Computed values

With r²SCAN, we obtain for a (131) slab of monoclinic Na2AgZn2TaO6 (C2/m) a surface energy σ of 0.71 J m-2.
With r²SCAN, we obtain for a (001) slab of orthorhombic WCrCo2B2 (Pmn21) a surface energy σ of 3.45 J m-2.
With r²SCAN, we obtain for the (021) surface of MgZn3Pt2O8 (Cmm2) (remark: may be polar) a surface energy σ of 1.64 J m-2.
With r2SCAN+U, we obtain for a (111) slab of Ni-diopside (CaNiSi2O6) a surface energy σ of 1.20 J m-2.
Calculations on the (100) surface of K2Cd3Te4 (C2/c) with r2SCAN+rVV10 (remark: may be polar) yield a surface energy σ of 0.70 J m-2.
Calculations on a (11-21) slab of hexagonal CaPd5 (P6/mmm) with r²SCAN yield a surface energy σ of 1.39 J m-2.
With r²SCAN, we obtain for a (112) slab of tetragonal Pd4AgHg3 (P4/mmm) a surface energy σ of 0.99 J m-2.
With r2SCAN+rVV10, we obtain for the (011) surface of SrSnSe2 (P21/c) (remark: perhaps lowered by a distortion) a surface energy σ of 0.54 J m-2.
With r²SCAN, we obtain for the (001) surface of CaSm2Gd5N8 (I4/mmm) a surface energy σ of 0.97 J m-2.
With PBEsol, we obtain for a (100) slab of cubic NaSr3O3F (I-43m) (different surface termination) a surface energy σ of 0.52 J m-2.
With r2SCAN+D4, we obtain for the (010) surface of Nd(NH2SO3)3·2H2O (P-1) a surface energy σ of 0.23 J m-2.
With r²SCAN, we obtain for a (113) slab of orthorhombic Fe3Al2Si4 (Cmcm) (NM calculation) a surface energy σ of 1.92 J m-2.
With r²SCAN, we obtain for the (114) surface of D023-ZrGa3 (I4/mmm) a surface energy σ of 1.15 J m-2.
With r²SCAN, we obtain for a (332) slab of cubic Os3Si4P3 (Im-3m) a surface energy σ of 1.67 J m-2.
With r²SCAN, we obtain for a (110) slab of cubic KLiBaCaH6 (F-43m) a surface energy σ of 0.40 J m-2.
Calculations on a (001) slab of tetragonal YGeS (P4/nmm) with r2SCAN+rVV10 yield a surface energy σ of 0.68 J m-2.
Calculations on a (10-1) slab of monoclinic AgCuZnSiS4 (P21/c) with r²SCAN yield a surface energy σ of 0.36 J m-2.
With r²SCAN, we obtain for a (01-12) slab of rhombohedral (NH4)6Tl3Mg8OsF27 (R-3) a surface energy σ of 0.64 J m-2.
Calculations on a (001) slab of triclinic NH4Mo6S12·3NH3 (P1) with r2SCAN+rVV10 yield a surface energy σ of 0.22 J m-2.
With r²SCAN, we obtain for the (211) surface of Tb6InSi2 (Immm) a surface energy σ of 1.22 J m-2.
Calculations on a (110) slab of orthorhombic Ca2YMoO5N (Cmc21) with r²SCAN yield a surface energy σ of 0.57 J m-2.
With r²SCAN, we obtain for the (11-1) surface of NaBiS2 (C2/c) a surface energy σ of 0.28 J m-2.
With r²SCAN, we obtain for a (02-21) slab of rhombohedral K4Bi3SbO12 (R3) (remark: perhaps lowered by a distortion) a surface energy σ of 0.84 J m-2.
With r²SCAN, we obtain for a (100) slab of chalcopyrite CdSnP2 (I-42d) a surface energy σ of 0.72 J m-2.